amorphous InGaZnO_x (In/Ga/Zn molar ratio 2/1/3), Ga atom (bonded to 4 O; to 5 O without the defect; 2.72 Å from the defect) at an O vacancy holding one H (charge +1; as H on metal; the missing O was bonded to 2 In and 1 Ga; nearest metals In at 2.1 Å, In at 2.3 Å, Ga at 2.7 Å, Zn at 3.0 Å and Ga at 3.2 Å); LAK on r2SCAN geometries (remark: such values missed their lab check; a learned potential made the glass; includes a lasting rearrangement of the glass); quadrupole coupling C_Q of ⁷¹Ga: 39.0 MHz